1. CsCl-type NiAl(110) with one surface Al vacancy per cell, 93 Å² surface cell: r²SCAN (remark: not checked against measurements) share of surface-reflected electrons that conserve k∥ 0.69, R_inter (fraction of electrons reflected into another band) 0.09
2. amorphous Si3N4 with surface densities of 4.3 NH2 and 4.3 NH per nm², reaction N-H* + TaCl5 → N-TaCl4* + HCl, 1.16 nm² cell: optB88-vdW//r2SCAN+rVV10 (remark: r2SCAN+rVV10 missed its lab check on barriers; its edge-sharing tetrahedra may be unusually reactive; one patch of a glass that a learned potential made; the slab has a lower form) transition-state energy relative to the separated reactants -1.03 eV
3. hydrogenated amorphous silicon carbon nitride (SiCN:H) with 39 at.% H (model composition Si36N22C28H54), reaction Si-C + CH3OH → Si-OCH3 + H-C of one molecule with one Si-C bond, at one 1.89 Å bond picked as typical, with the attacked Si bonded to 3 N and 1 C, and the leaving C to 2 H and 2 Si at angles of 107°, 110° and 115° to the bond: transition-state theory on r2SCAN+rVV10 (remark: not checked against measurements; the glass is a bond-switching model; no tunnelling or back reaction) lg A at 900 °C (prefactor A in s⁻¹, incl. ZPVE contribution) 11.7
4. non-crystalline InGaZnO4, O atom (of a hydroxyl; neighbours Ga at 1.98 Å (which has 5 O), In at 2.14 Å (6 O); H at 0.988 Å; 0.99 Å from the defect) at interstitial H (charge -1; as a hydroxyl; nearest metals Ga at 2.5 Å, In at 2.6 Å, Zn at 2.8 Å, Zn at 2.9 Å and In at 3.1 Å): r²SCAN (remark: not checked against measurements; a learned potential made the glass; it may ionize in a larger cell; metals trap two of the electrons, and in HSE06 such forms are almost never as stable as charge +1; without the cell's charged background, about 0.2 eV higher per unit of positive charge; with the core hole its sign may differ) ΔE_B(O 1s, initial state) with respect to the pristine-film O average 0.26 eV, ΔE_B(O 1s, initial state) with respect to the same site in the defect-free cell 0.08 eV
5. bare Ru(0001) surface, tetrakis(dimethylamido)hafnium adsorbed on a full inhibitor layer of C6H6 (bound by C6H6 → C6H6*; 2.5 per nm²), 1.57 nm² cell, gas at 10 Pa: transition-state theory on optB88-vdW//r2SCAN+rVV10 (remark: not checked against measurements; with estimated vibrations) log10 of the equilibrium site occupancy (fraction of sites) by the intact molecule at 250 °C, neglecting reactions -7.0
6. stack of orthorhombic Hf0.5Zr0.5O2 between TiN(111) electrodes, interface 2: r²SCAN (remark: one small model of the interface; the same calculation in HSE06 failed its lab check) electron injection barrier from the gate Fermi level into the oxide conduction band 0.55 eV
7. polar o-ZrO2 with 6.25% of the cations replaced by Gd and 1.56% of the O sites left vacant as compensation, (111) film at +2% biaxial strain, one quasi-random Zr30Gd2O63 cell: r2SCAN+rVV10 effective coordination number around Gd 6.9, mean bond length around Gd 2.337 Å, effective coordination number around Zr 6.5, mean bond length around Zr 2.151 Å, effective coordination number around O 3.3, mean bond length around O 2.158 Å
8. O-deficient, N-doped monoclinic ZrO2 (P21/c), 3.12% of anion sites holding N and 1.56% of O sites empty for charge neutrality, clamped to the polar phase's (001) plane at 0% biaxial strain, in its own lowest orientation, Zr32O61N2 cell: r2SCAN+rVV10 (remark: not checked against measurements) minimum pseudocubic lattice parameter 5.064 Å, intermediate pseudocubic lattice constant 5.266 Å, longest pseudocubic lattice constant 5.298 Å